Calculated properties

| compound | symmetry | theory | volume per atom [Å^3/atom] |
|---|---|---|---|
| AsTe2Zn3 | No. 44 | r²SCAN+rVV10 | 25.7 |